First-principles data

Task: estimate the r²SCAN+rVV10 result for the (101) surface of TiF4 (I4/mmm).
Answer: γ_surf 0.29 J m-2

Q: What does r²SCAN+rVV10 give for rhombohedral Zr₂Li₂N₃ (R3̄m)?
A: The shear elastic modulus is 137 GPa and the Young's modulus of elasticity is 325 GPa.

Task: estimate the Boltzmann transport at a constant relaxation time (r²SCAN's bands fitted to HSE06's, with spin-orbit coupling) result for WSi (P-6m2).
Answer: p-type Fermi surface complexity factor Nv*K* at 10²⁰ cm⁻³ and 600 K 6.3

Q: What does r2SCAN give for orthorhombic sodium ditungstate (Ima2)?
A: The net magnetic moment μ is 0.00 μ_B/atom.

Task: estimate the r2SCAN result for tetragonal AlInAg₂Te₄ (I4̄).
Answer: ΔHf -0.41 eV per atom

Task: estimate the r2SCAN result for triclinic B₂P₂O₇F₂ (P1̄) (remark: without LO-TO splitting).
Answer: top zone-centre optical mode 1216 cm-1

Q: What does r2SCAN give for the (101) surface of Nb2ZnAl5 (P4/mmm)?
A: The workfunction is 4.49 eV.

Q: What does HSE06 give for delafossite CuInO2 (R-3m)?
A: The calculated band gap is 1.69 eV.